dried amorphous SiO2, with strained, exposed Si and 1.4 free OH per nm², C atom (in C2H5; bonded to 2 H and C, and to Si of the surface) of reacted GaEt3 (split into C4H10Ga (on O) and C2H5 (on Si)), coverage 0.69 per nm² by r2SCAN+rVV10 (remark: one small patch, and a learned potential made the glass; the surface is metastable, as it has a lower form; other products may be lower) => shortest C–H bond 1.09 Å, largest bonded C–H distance 1.10 Å, C–C bond length 1.53 Å, interatomic distance of the C-Si bond (adsorbate to substrate) 1.85 Å, z coordinate relative to the highest non-hydrogen atom of the slab without adsorbate 0.2 Å